rhombohedral Hf6TiN7 in #166 / PBEsol / formation energy from the elements -1.87 eV per atom
monoclinic TiGa2F8 in #12 / LDA / computed electronic band gap 2.38 eV